With rev-vdW-DF2, we obtain for Rh(CH2CHCHCH2)Cp adsorbed on Rh(211) precovered with 7.9 O per nm² (lateral cell area: 1.78 nm²) a net charge of the adsorbed species by Bader analysis of 0.33 e, a Δφ on adsorption of -0.65 eV and a highest-frequency harmonic mode of the adsorbate of 3144 cm-1.